{"formula": "K2Pd3S4", "sg": "Fmmm", "xc": "r2SCAN+rVV10", "net spin moment [μB per atom]": 0.00}
{"formula": "Cs2AgAu", "sg": "Cmcm", "xc": "DFT (r2SCAN)", "calculated density [g cm⁻³]": 6.38, "energy relative to competing phases [meV atom⁻¹]": 29, "cohesive energy per atom [eV per atom]": 2.07, "density of states at the Fermi energy [per eV per atom]": 0.22}